DFT results

Calculations on TiMn2S6 [C2/m] (at 4 GPa) with r2SCAN+rVV10 yield a cell volume per atom of 17 Å³/atom. Calculations on Ta2Al3Ti2 [R-3m, rhombohedral] with HISS yield a cell volume per atom of 16 Å³/atom. Calculations on Al2GeS [I-42d, tetragonal] (at 4 GPa) with PET-OMAD-S (machine-learned potential) yield a cell volume per atom of 21 Å³/atom. With GGA-PBEsol, we obtain for Ba3SrTa4Ir4 [I4mm, tetragonal] a cell volume per atom of 26 Å³/atom. With WC, we obtain for GaAlPAs [P3m1, trigonal] (-1.5% biaxial strain in the (0001) plane) a cell volume per atom of 21 Å³/atom. Calculations on Co5Pt6 [Immm] with GGA-PBEsol yield a cell volume per atom of 14 Å³/atom. With MACE-MPA-0 (machine-learned potential), we obtain for Mn3Ir [Pm-3n, cubic] (remark: not the ground state) a cell volume per atom of 12 Å³/atom. With HSE, we obtain for Cs4Ag2PAs [Amm2, orthorhombic] (+0.8% biaxial strain in the (100) plane) a cell volume per atom of 37 Å³/atom.